Simulation summary

Calculations on orthorhombic Li$_2$MnBr$_4$ (#65) with hybrid DFT (HSE06) yield a high-frequency dielectric constant of 3.35, an index of refraction (n) of 1.83, a birefringence magnitude of 0.064, a below-bandgap Fresnel reflectance of 0.086 and an electronic part of the polarisability (α$_{el}$) of 17.6 Å³ per formula unit.

Calculations on monoclinic SrTi$_3$(BO$_3$)$_4$ (#5) with r2SCAN+U and HSE06 yield a high-frequency dielectric constant of 3.81, an ε$_{ionic}$ of 10.3, an index of refraction (n) of 1.95, a birefringence magnitude of 0.089, a below-bandgap Fresnel reflectance of 0.104 and an electronic part of the polarisability (α$_{el}$) of 24.2 Å³ per formula unit.

With r2SCAN+U and HSE06, we obtain for monoclinic Mg$_2$CoNb$_2$O$_8$ (#15) a high-frequency dielectric constant of 4.14, an ε$_{ionic}$ of 11.6, an index of refraction (n) of 2.03, a birefringence magnitude of 0.079, a below-bandgap Fresnel reflectance of 0.116 and an electronic part of the polarisability (α$_{el}$) of 17.6 Å³ per formula unit.

With DFT (r2SCAN), we obtain for trigonal SnB$_2$O$_3$F$_2$ (#157) a high-frequency dielectric constant of 3.26, an ε$_{ionic}$ of 7.56, an index of refraction (n) of 1.80, a birefringence magnitude of 0.033, a below-bandgap Fresnel reflectance of 0.082 and an electronic part of the polarisability (α$_{el}$) of 8.63 Å³ per formula unit.

With hybrid DFT (HSE06), we obtain for trigonal strontium zinc oxide (SrZnO$_2$) (#152) a high-frequency dielectric constant of 3.39, an index of refraction (n) of 1.84, a birefringence magnitude of 0.004, a below-bandgap Fresnel reflectance of 0.087 and an electronic part of the polarisability (α$_{el}$) of 6.42 Å³ per formula unit.

Calculations on rhombohedral Ba$_2$CaCo$_2$O$_6$ (#166) with r2SCAN+U and HSE06 (remark: has imaginary modes) yield a high-frequency dielectric constant of 3.79, an index of refraction (n) of 1.95, a birefringence magnitude of 0.236, a below-bandgap Fresnel reflectance of 0.103, an electronic part of the polarisability (α$_{el}$) of 21.1 Å³ per formula unit and a frequency of the highest polar LO mode of 795 cm^-1.

Calculations on YPSe2S2 (P-1) with hybrid DFT (HSE06) yield a high-frequency dielectric constant of 5.38, an index of refraction (n) of 2.32, a birefringence magnitude of 0.271, a below-bandgap Fresnel reflectance of 0.158 and an electronic part of the polarisability (α$_{el}$) of 21.1 Å³ per formula unit.

With r2SCAN and r2SCAN+rVV10, we obtain for orthorhombic BaSnOTe (#62) a high-frequency dielectric constant of 9.30, an ε$_{ionic}$ of 23.4, an index of refraction (n) of 3.05, a birefringence magnitude of 1.107, a below-bandgap Fresnel reflectance of 0.256 and an electronic part of the polarisability (α$_{el}$) of 19.5 Å³ per formula unit.

With r2SCAN and r2SCAN+rVV10, we obtain for triclinic CuC$_2$NH$_2$Br (#2) a high-frequency dielectric constant of 4.23, an ε$_{ionic}$ of 1.02, an index of refraction (n) of 2.06, a birefringence magnitude of 0.384, a below-bandgap Fresnel reflectance of 0.120 and an electronic part of the polarisability (α$_{el}$) of 11.5 Å³ per formula unit.

Calculations on orthorhombic SrCu$_2$TiS$_4$ (#23) with hybrid DFT (HSE06) yield a high-frequency dielectric constant of 6.65, an index of refraction (n) of 2.58, a birefringence magnitude of 0.106, a below-bandgap Fresnel reflectance of 0.195 and an electronic part of the polarisability (α$_{el}$) of 26.5 Å³ per formula unit.

With hybrid DFT (HSE06), we obtain for rhombohedral BaBi$_2$O$_4$ (#166) a high-frequency dielectric constant of 4.39, an index of refraction (n) of 2.09, a birefringence magnitude of 0.197, a below-bandgap Fresnel reflectance of 0.125 and an electronic part of the polarisability (α$_{el}$) of 17.9 Å³ per formula unit.

Calculations on monoclinic Sr$_2$LaRhO$_6$ (#14) with hybrid DFT (HSE06) yield a high-frequency dielectric constant of 5.76, an index of refraction (n) of 2.40, a birefringence magnitude of 0.057, a below-bandgap Fresnel reflectance of 0.169 and an electronic part of the polarisability (α$_{el}$) of 21.4 Å³ per formula unit.